Computed values

HSE06@PBE run on Hf2N2S in #164 finished: theoretical E_g (direct) = 3.103 eV
MACE-MPA-0 (machine-learned potential) run on TaTiCSi in #160 (remark: without LO-TO splitting) finished: highest phonon wavenumber at q = 0 (without LO–TO splitting) = 547 cm^-1
DFT (r2SCAN) run on ordered W0.75Mo0.25O3 in #8 (remark: doubtful) finished: electron effective mass = 0.42 m₀
r2SCAN+rVV10 run on InGa5S6 in Cm finished: theoretical E_g (direct) = 1.961 eV